Simulation summary

Q: What does PBEsol on r2SCAN geometries give for Ni diffusion by exchange with a vacancy in rhodium silicide (space group Pnma, No. 62) (Si sublattice, paired with V_Si, lattice parameters b < a < c) (remark: the same calculation in r2SCAN missed its lab check)?
A: The activation energy of diffusion at a fixed vacancy concentration is 0.26 eV.

Task: estimate the B2GP-PLYP-D3(BJ)//ωB97X-D3(BJ) result for the gas-phase dissociative electron attachment e⁻ + Hf(OMe)4(py) → Hf(OMe)4⁻ + pyridine (py: pyridine) (remark: not checked against measurements).
Answer: thermochemical threshold energy at 0 K 1.54 eV

Q: What does r2SCAN-D4//ωB97X-D3(BJ) give for gaseous Rh(CH3S)F5 (remark: spin-contaminated; a ground state's spin is unsure; a species has a lower, rearranged form)?
A: The energy of the quartet relative to the doublet is -4.0 kJ/mol.

Q: What does transition-state theory on r2SCAN+rVV10 give for the reaction O-Ta(NMe2)4* + H2O → O-Ta(NMe2)3(OH)* + HNMe2 (co-reactant's ligand exchange; following O-H* + Ta(NMe2)5 → O-Ta(NMe2)4* + HNMe2; the grafted Ta is bonded to one O of the surface) on hydroxylated hexagonal La₂O₃(0001) (10.0 OH nm⁻²) (lateral cell area of 1.20 nm²) (remark: this method missed its lab check on barriers; a higher saddle may lie on the way; the barrier may be largely the molecule's release from another site)?
A: The log10 of the rate constant of crossing the barrier in s⁻¹ (from the adsorbed state, 400 °C) is 7.1.

Task: estimate the RPBE//r2SCAN+rVV10 result for the etch step *YF3 + *O + HF(g) + H2O(g) → *YF3-F + *O-H + H2O(g) (HF splitting its H-F bond over YF3 and O, with H2O as the proton's relay) on fluorinated bixbyite Y₂O₃(111), with 9.3 F per nm² (1.94 nm² slab model) (remark: not checked against measurements; a better way to the gas may need less; the surface has many forms, and lower ones may exist).
Answer: overall barrier (largest rise from any state to a later one, desorption included) 1.26 eV

Q: What does harmonic transition-state theory on r2SCAN+rVV10//rev-vdW-DF2 give for the reaction BH₃* + F* → BH₂* + HF* on the Pt(111) surface (remark: the same calculation in rev-vdW-DF2 missed its lab check on barriers; only an estimate, as no saddle converged)?
A: The log10 of the backward rate constant in s⁻¹ (300 °C, per site at unit coverages) is 6.5.

Q: What does a mean-field microkinetic model on rev-vdW-DF2 (worse than guessing on published processes) give for Mo₃Si grown by thermal ALD on Si-terminated Mo₃Si(110) from Mo((CH₃)₃CN)2(N(CH₃)₂)2 and SiH₂Cl₂ in sequence (doses: 10 Pa for 2 s then 100 Pa for 10 s, with 5 s purges) (remark: this model missed its lab check; growth from the precursor alone may be false; the model has no sink for the precursor's carbon, so any that stays limits growth; some by-products' volatility is assumed; saturation is unsure, as dense layers rebuild the surface; unlimited, CVD-like growth from an endless supply of gas, off the film's composition, with solid C favoured; the precursor alone deposits more if its residues can form a compound)?
A: The net Mo growth per cycle (400 °C) is 88 atoms/nm² and the net Si growth per cycle (400 °C) is 180 atoms/nm².

Task: estimate the ωB97M-V/C-PCM//B3LYP-D4 result for Si nitride Si-N bond cleavage by OH⁻ (Si(NH₂)₃-NH₂ cluster, aqueous phase) (2 added explicit waters, c(etchant) = 1 mol/L, along the associative path) (remark: this method missed its lab check; ωB97M-V's Si-N barriers are far below those from measured etch rates).
Answer: Gibbs energy barrier at 25 °C (largest rise from the reactants or any minimum reached first) 68.8 kJ/mol and log10 of the Eyring rate per bond in s⁻¹ (25 °C, 1 mol/L of etchant) 0.7

Q: What does r2SCAN on HSE06 geometries give for In on the Ga site neighboring Mg on the Ga site in β-gallium oxide (charge 0, spin 1/2, on the Ga site with 6 O at a mean 2.00 Å and the Ga site with 6 O at a mean 2.00 Å, about C1 symmetry, nucleus: Ga with 4 O at 1.81 to 1.91 Å, 1.91 Å from the atom with the most spin) (remark: the isotropic part lacks core polarization; in a test radical the isotropic part was over 25% off the all-electron value)?
A: The isotropic ⁶⁹Ga hyperfine coupling a is -77.1 MHz and the axial ⁶⁹Ga hyperfine coupling b (A∥ = a + 2b) is 1.96 MHz.

Task: estimate the PBE0-D3(BJ)/SMD//B3LYP-D4 result for the aqueous NbO(OH)₂-ONbO(OH)₂ + HF + H₃O⁺ reaction (Nb–O cleavage, Nb₂O₅ cluster model) (3 additional explicit water molecules, 1 M preassociated etchant, incoming ligand binds to the metal first) (remark: this method missed its lab check; the metal has fewer neighbors than in many solids, so may react far more easily than its film; the metal may hold too few waters; ωB97M-V's barriers on metals are below measured ones; forms with a further bridge, which can be much lower, were left out).
Answer: Gibbs energy barrier at 25 °C (largest rise from the reactants or any minimum reached first) 33.8 kJ/mol and log10 of the Eyring rate per bond in s⁻¹ (25 °C, 1 mol/L of preassociated etchant) 6.9

Task: estimate the DD-PBE0 on HSE06 geometries result for vanadium (V, which isn't a vacancy) on Si's site next to a vacancy of C in 4H-SiC (space group P63mc) (4H polytype, charge -2, spin 1/2, on the hexagonal site of C and the quasi-cubic site of Si, about Cs symmetry, nucleus: V with 3 C at 2.12 to 2.26 Å and 3 Si at 2.49 to 2.59 Å, part of the defect and with the most spin) (remark: not checked against measurements).
Answer: quadrupole coupling eQVzz/h of ⁵¹V 6.46 MHz

Task: estimate the r2SCAN ΔSCF on r2SCAN+rVV10 geometries result for a C atom (in C4H12HfN2; bonded to 3 H and N; C-N 1.44 Å) of the adsorbed product of the step Hf(NMe2)3* → Hf(NMe2)2* + NMe2* (earlier: Hf(NMe2)4 dissociates at its bond to NMe2) on bare TiN(100) surface (coverage = 0.86/nm2) (remark: not checked against measurements; the program warned about the relaxation's electronic state; the product may have lower forms).
Answer: initial-state part of the C 1s shift (relative to C bonded to 3 H and N in gaseous Hf(NMe2)4, a mean over 8 such atoms, after adding the adsorbate-free surface's work function) -0.20 eV